Computed values

compound	space group	case	theory	result
CdC₄N₂H₄Cl₂ (100)	C2/m	5.8-Å-thick slab	hybrid DFT (HSE06)	theoretical minimum direct band gap 3.780 eV
Ta₂VFe (110)	Fm-3m	4.3-Å-thick slab	MS0	near-Fermi-level density of states (DOS, window half-width ≈ 0.2 eV) 0.922 states/eV per atom